{"formula": "Sn2S3Se", "sg": "C2/m, monoclinic", "xc": "TM", "remark": "doubtful: it includes the strain energy of another functional's geometry", "E − E(P-1 ordering) [meV/atom]": -0.981}